First-principles data

According to HSE06 + spin-orbit coupling, n-type carriers in AgAlTeSe in I2₁2₁2₁, #24 has a maximum PF/τ at 300 K of 1.6 ×10¹⁰ W/(m K² s), a maximum PF/τ at 600 K of 4.5 ×10¹⁰ W/(m K² s) and a maximum PF/τ at 900 K of 8.1 ×10¹⁰ W/(m K² s). According to HSE06 + spin-orbit coupling, n-type carriers in BaGe₂P₂ in P4₂mc, #105 has a maximum PF/τ at 300 K of 13 ×10¹⁰ W/(m K² s), a maximum PF/τ at 600 K of 30 ×10¹⁰ W/(m K² s) and a maximum PF/τ at 900 K of 42 ×10¹⁰ W/(m K² s). According to r2SCAN + spin-orbit coupling, electrons in Zr3TiS8 in R-3m (remark: The undoped crystal's own electrons and holes change the coefficient by 10 μV/K or more up to 10¹⁸ per cm³ at 600 K and up to 10¹⁹ at 900 K, and the second set's often at heavier doping and lower temperature too. Those values hang on the gap, and on giving electrons and holes the same relaxation time. r2SCAN usually makes a gap too narrow. HSE06 gives these bands a gap of 1.28 eV) has a (S²σ/τ)_max at T = 300 K subject to abs(S) ≥ 100 μV/K of 13 ×10¹⁰ W/(m K² s). At the HSE06 + spin-orbit coupling level, p-type conduction in ordered Hg₀.₅Cd₀.₅S in R3m, #160 shows a maximum PF/τ at 300 K of 13 ×10¹⁰ W/(m K² s), a maximum PF/τ at 600 K of 37 ×10¹⁰ W/(m K² s) and a maximum PF/τ at 900 K of 65 ×10¹⁰ W/(m K² s). At the r2SCAN + spin-orbit coupling level, n-type carriers in Sr₆YAl(BO₃)₆ in R-3, #148 shows a maximum PF/τ at 300 K of 2.9 ×10¹⁰ W/(m K² s), a maximum PF/τ at 600 K of 7.8 ×10¹⁰ W/(m K² s) and a maximum PF/τ at 900 K of 12 ×10¹⁰ W/(m K² s). At the r2SCAN + spin-orbit coupling level, p-type conduction in FeAs₄ in C2/m, #12 (remark: The undoped crystal's own electrons and holes change the coefficient by 10 μV/K or more up to 10¹⁸ per cm³ at 300 K, up to 10¹⁹ at 600 K and up to 10²⁰ at 900 K, and the second set's often at heavier doping and lower temperature too. Those values hang on the gap, and on giving electrons and holes the same relaxation time. r2SCAN usually makes a gap too narrow. HSE06 gives these bands a gap of 0.66 eV) shows a maximum PF/τ at 300 K of 7.9 ×10¹⁰ W/(m K² s), a maximum PF/τ at 600 K of 18 ×10¹⁰ W/(m K² s) and a maximum PF/τ at 900 K of 33 ×10¹⁰ W/(m K² s). According to r2SCAN + spin-orbit coupling, p-type conduction in Ba₃V₄O₁₃ in C2/c, #15 (remark: The holes are so heavy that they may hop rather than move in bands, which the calculation assumes) has a maximum PF/τ at 300 K of 9.4 ×10¹⁰ W/(m K² s), a maximum PF/τ at 600 K of 8.0 ×10¹⁰ W/(m K² s) and a maximum PF/τ at 900 K of 7.1 ×10¹⁰ W/(m K² s). At the r2SCAN + spin-orbit coupling level, n-type carriers in Ba₂InSbSe₅ in Cmc2₁, #36 shows a (S²σ/τ)_max at T = 300 K subject to abs(S) ≥ 100 μV/K of 6.0 ×10¹⁰ W/(m K² s). According to HSE06 + spin-orbit coupling, p-type conduction in Sr₃GaN₃ in P6₃/m, #176 has a maximum PF/τ at 300 K of 22 ×10¹⁰ W/(m K² s), a maximum PF/τ at 600 K of 38 ×10¹⁰ W/(m K² s) and a maximum PF/τ at 900 K of 48 ×10¹⁰ W/(m K² s). At the r2SCAN + spin-orbit coupling level, n-type carriers in La₃Si₂O₈Cl in C2/c, #15 (remark: The electrons are so heavy that they may hop rather than move in bands, which the calculation assumes) shows a maximum PF/τ at 300 K of 1.7 ×10¹⁰ W/(m K² s), a maximum PF/τ at 600 K of 1.1 ×10¹⁰ W/(m K² s) and a maximum PF/τ at 900 K of 0.84 ×10¹⁰ W/(m K² s). According to r2SCAN + spin-orbit coupling, p-type conduction in Cs₃BP₂ in C2/c, #15 has a maximum PF/τ at 300 K of 12 ×10¹⁰ W/(m K² s), a maximum PF/τ at 600 K of 14 ×10¹⁰ W/(m K² s) and a maximum PF/τ at 900 K of 15 ×10¹⁰ W/(m K² s). At the HSE06 + spin-orbit coupling level, n-type carriers in Ba₃Sn₂O₇ in I4/mmm, #139 shows a maximum PF/τ at 300 K of 2.6 ×10¹⁰ W/(m K² s), a maximum PF/τ at 600 K of 7.4 ×10¹⁰ W/(m K² s) and a maximum PF/τ at 900 K of 13 ×10¹⁰ W/(m K² s). At the HSE06 + spin-orbit coupling level, p-type conduction in Ag₆SeSF₂ in P1, #1 shows a maximum PF/τ at 300 K of 11 ×10¹⁰ W/(m K² s), a maximum PF/τ at 600 K of 22 ×10¹⁰ W/(m K² s) and a maximum PF/τ at 900 K of 30 ×10¹⁰ W/(m K² s). At the r2SCAN + spin-orbit coupling level, n-type carriers in ordered Mg₂Sn₀.₅Ge₀.₅ in R-3m, #166 (remark: The undoped crystal's own electrons and holes change the coefficient by 10 μV/K or more up to 10¹⁹ per cm³ at 300 K, up to 10¹⁹ at 600 K and up to 10²⁰ at 900 K, and the second set's often at heavier doping and lower temperature too. Those values hang on the gap, and on giving electrons and holes the same relaxation time. r2SCAN usually makes a gap too narrow. HSE06 gives these bands a gap of 0.13 eV) shows a maximum PF/τ at 300 K of 17 ×10¹⁰ W/(m K² s), a maximum PF/τ at 600 K of 61 ×10¹⁰ W/(m K² s) and a maximum PF/τ at 900 K of 120 ×10¹⁰ W/(m K² s). At the r2SCAN + spin-orbit coupling level, n-type carriers in sodium telluride (Na₂Te) in Fm-3m, #225 shows a maximum PF/τ at 300 K of 2.0 ×10¹⁰ W/(m K² s), a maximum PF/τ at 600 K of 5.5 ×10¹⁰ W/(m K² s) and a maximum PF/τ at 900 K of 10 ×10¹⁰ W/(m K² s). At the r2SCAN + spin-orbit coupling level, n-type carriers in lithium hydrogen tartrate (C₄H₅LiO₆) in P2₁, #4 (remark: The electrons are so heavy that they may hop rather than move in bands, which the calculation assumes) shows a maximum PF/τ at 300 K of 18 ×10¹⁰ W/(m K² s), a maximum PF/τ at 600 K of 18 ×10¹⁰ W/(m K² s) and a maximum PF/τ at 900 K of 14 ×10¹⁰ W/(m K² s). At the r2SCAN + spin-orbit coupling level, n-type carriers in BiScS₃ in R3c, #161 (remark: The undoped crystal's own electrons and holes change the coefficient by 10 μV/K or more up to 10¹⁸ per cm³ at 900 K, and the second set's often at heavier doping and lower temperature too. Those values hang on the gap, and on giving electrons and holes the same relaxation time. r2SCAN usually makes a gap too narrow. HSE06 gives these bands a gap of 1.61 eV) shows a (S²σ/τ)_max at T = 300 K subject to abs(S) ≥ 100 μV/K of 5.1 ×10¹⁰ W/(m K² s). At the r2SCAN + spin-orbit coupling level, p-type conduction in stillwellite-type BaBAsO₅ shows a maximum PF/τ at 300 K of 16 ×10¹⁰ W/(m K² s), a maximum PF/τ at 600 K of 21 ×10¹⁰ W/(m K² s) and a maximum PF/τ at 900 K of 23 ×10¹⁰ W/(m K² s). According to r2SCAN + spin-orbit coupling, n-type carriers in Cs₃PtH₅ in P4/mbm, #127 has a maximum PF/τ at 300 K of 8.6 ×10¹⁰ W/(m K² s), a maximum PF/τ at 600 K of 22 ×10¹⁰ W/(m K² s) and a maximum PF/τ at 900 K of 34 ×10¹⁰ W/(m K² s). According to r2SCAN + spin-orbit coupling, n-type carriers in ordered In₀.₁₂₅Ga₀.₈₇₅Sb in F-43m, #216 (remark: The undoped crystal's own electrons and holes change the coefficient by 10 μV/K or more up to 10¹⁸ per cm³ at 600 K and up to 10¹⁹ at 900 K, and the second set's often at heavier doping and lower temperature too. Those values hang on the gap, and on giving electrons and holes the same relaxation time. r2SCAN usually makes a gap too narrow. HSE06 gives these bands a gap of 0.42 eV) has a (S²σ/τ)_max at T = 300 K subject to abs(S) ≥ 100 μV/K of 8.7 ×10¹⁰ W/(m K² s). At the r2SCAN + spin-orbit coupling level, n-type carriers in CuGa₂AsS₂ in I-4m2, #119 (remark: The undoped crystal's own electrons and holes change the coefficient by 10 μV/K or more up to 10¹⁸ per cm³ at 600 K and up to 10¹⁹ at 900 K, and the second set's often at heavier doping and lower temperature too. Those values hang on the gap, and on giving electrons and holes the same relaxation time. r2SCAN usually makes a gap too narrow. HSE06 gives these bands a gap of 1.14 eV) shows a maximum PF/τ at 300 K of 1.3 ×10¹⁰ W/(m K² s), a maximum PF/τ at 600 K of 5.8 ×10¹⁰ W/(m K² s) and a maximum PF/τ at 900 K of 18 ×10¹⁰ W/(m K² s). According to HSE06 + spin-orbit coupling, n-type carriers in AuGaO₂ in R-3m, #166 has a maximum PF/τ at 300 K of 2.9 ×10¹⁰ W/(m K² s), a maximum PF/τ at 600 K of 8.0 ×10¹⁰ W/(m K² s) and a maximum PF/τ at 900 K of 15 ×10¹⁰ W/(m K² s). According to HSE06 + spin-orbit coupling, n-type carriers in famatinite Cu₃SbS₄ in I-42m, #121 has a maximum PF/τ at 300 K of 6.1 ×10¹⁰ W/(m K² s), a maximum PF/τ at 600 K of 16 ×10¹⁰ W/(m K² s) and a maximum PF/τ at 900 K of 27 ×10¹⁰ W/(m K² s). At the r2SCAN+U + spin-orbit coupling level, p-type conduction in SrNiTeO₆ in P312, #149 (remark: The holes are so heavy that they may hop rather than move in bands, which the calculation assumes) shows a maximum PF/τ at 300 K of 12 ×10¹⁰ W/(m K² s), a maximum PF/τ at 600 K of 17 ×10¹⁰ W/(m K² s) and a maximum PF/τ at 900 K of 17 ×10¹⁰ W/(m K² s). At the HSE06 + spin-orbit coupling level, n-type carriers in molybdenum(VI) oxide (MoO₃) in P4/nmm, #129 shows a maximum PF/τ at 300 K of 14 ×10¹⁰ W/(m K² s), a maximum PF/τ at 600 K of 27 ×10¹⁰ W/(m K² s) and a maximum PF/τ at 900 K of 39 ×10¹⁰ W/(m K² s). According to r2SCAN + spin-orbit coupling, n-type carriers in Mg₃WN₃ in Cmcm, #63 (remark: The undoped crystal's own electrons and holes change the coefficient by 10 μV/K or more up to 10²⁰ per cm³ at 300 K, up to 10²⁰ at 600 K and up to 10²¹ at 900 K, and the second set's often at heavier doping and lower temperature too. Those values, of which some even have their sign reversed, hang on the overlap, and on giving electrons and holes the same relaxation time. r2SCAN can close a real gap) has a maximum PF/τ at 300 K of 0.78 ×10¹⁰ W/(m K² s), a maximum PF/τ at 600 K of 0.82 ×10¹⁰ W/(m K² s) and a maximum PF/τ at 900 K of 0.58 ×10¹⁰ W/(m K² s). According to r2SCAN + spin-orbit coupling, p-type conduction in caesium carbonate (Cs₂CO₃) in Pnma, #62 (remark: The holes are so heavy that they may hop rather than move in bands, which the calculation assumes) has a maximum PF/τ at 300 K of 5.4 ×10¹⁰ W/(m K² s), a maximum PF/τ at 600 K of 4.2 ×10¹⁰ W/(m K² s) and a maximum PF/τ at 900 K of 3.1 ×10¹⁰ W/(m K² s). At the r2SCAN + spin-orbit coupling level, n-type carriers in silver gallium oxide (AgGaO₂) in Pna2₁, #33 (remark: The undoped crystal's own electrons and holes change the coefficient by 10 μV/K or more up to 10¹⁸ per cm³ at 600 K and up to 10¹⁹ at 900 K, and the second set's often at heavier doping and lower temperature too. Those values hang on the gap, and on giving electrons and holes the same relaxation time. r2SCAN usually makes a gap too narrow. HSE06 gives these bands a gap of 1.78 eV) shows a maximum PF/τ at 300 K of 2.0 ×10¹⁰ W/(m K² s), a maximum PF/τ at 600 K of 5.6 ×10¹⁰ W/(m K² s) and a maximum PF/τ at 900 K of 10 ×10¹⁰ W/(m K² s). According to r2SCAN + spin-orbit coupling, n-type carriers in LiBa₂ReN₄ in P2₁/m, #11 has a maximum PF/τ at 300 K of 5.1 ×10¹⁰ W/(m K² s), a maximum PF/τ at 600 K of 13 ×10¹⁰ W/(m K² s) and a maximum PF/τ at 900 K of 22 ×10¹⁰ W/(m K² s). At the HSE06 + spin-orbit coupling level, p-type conduction in MgPdF₆ in R-3, #148 (remark: The holes are so heavy that they may hop rather than move in bands, which the calculation assumes) shows a maximum PF/τ at 300 K of 19 ×10¹⁰ W/(m K² s), a maximum PF/τ at 600 K of 21 ×10¹⁰ W/(m K² s) and a maximum PF/τ at 900 K of 21 ×10¹⁰ W/(m K² s). At the HSE06 + spin-orbit coupling level, electrons in Zn3O(SO4)2 in P21/m shows a maximum PF/τ at 300 K of 2.8 ×10¹⁰ W/(m K² s), a maximum PF/τ at 600 K of 7.8 ×10¹⁰ W/(m K² s) and a maximum PF/τ at 900 K of 14 ×10¹⁰ W/(m K² s). According to HSE06 + spin-orbit coupling, p-type conduction in Ti₃Ni₄Sb₄ in I-42m, #121 has a (S²σ/τ)_max at T = 300 K subject to abs(S) ≥ 100 μV/K of 18 ×10¹⁰ W/(m K² s).